First-principles data

zircon-type ScVO4 [I41/amd] by PBEsol -> average lattice thermal conductivity at 300 K 3.805 W/m·K, 300 K lattice thermal conductivity (LTC) transverse to the c axis 3.887 W/m·K, κph ∥ c at 300 K 3.641 W/m·K, average κL at 300 K (isotopically pure) 3.807 W/m·K
Mg2BeS3 [#9], [010]–[001] shear strain: +3% by PBEsol -> energy relative to the unstrained structure 1.836 meV per atom, shearing stress (τ) 1.013 GPa